* ordered Ge0.9Si0.1 (I-4): HSE03 theoretical band gap 0.73 eV
* Pb4MgSe4Te (Imm2), on the lattice of Hg4MgSe4Te: hybrid DFT (HSE06) (remark: doubtful) theoretical band gap 0.26 eV
* ordered Mg0.25Cd0.25Hg0.5S (I-42m): SOGGA11 theoretical band gap 1.54 eV
* Y3Ir2CuAl3 (P-62m): HISS theoretical band gap 0.00 eV
* KNO2 (Imm2): DFT (LDA) theoretical band gap 2.31 eV
* LiNbO3-type ZnGeO3 (R3c), -2% uniaxial strain along [11-20]: MVS theoretical band gap 2.94 eV
* CsTlCu2Br3Cl (P1), under biaxial strain of +2.4% in the (001) plane, other dimensions fixed: hybrid DFT (HSE06) theoretical band gap 3.83 eV
* RbTlAu2I4 (I222): evGW0@r2SCAN theoretical band gap 4.61 eV
* CaAgMgSi2 (I-4m2): hybrid DFT (HSE06) theoretical band gap 0.00 eV
* InSbS4 (P2/m): r2SCANh theoretical band gap 1.10 eV
* Cu2CdTiS2Se2 (Fmm2): r2SCANh theoretical band gap 1.41 eV
* ordered ZnSe0.25Te0.75 (P4/mmm): HISS theoretical band gap 0.00 eV